First-principles data

ZnMgCdS3 (Cc) was studied in OFR2 (remark: doubtful: it includes the strain energy of another functional's geometry), where its energy relative to the composition-weighted average of CdZn2S3 and CdMg2S3 in their Cc forms equals 3.360 meV per atom.